We ran HSE06 hybrid DFT on the point defect Ga_Cd in Pb4CdS5 in No. 79 (1 of 4 replaced) and found that its calculated maximum gap around the Fermi energy is 1.453 eV and its calculated energy of the lowest unoccupied state relative to the highest occupied state is 0.000 eV.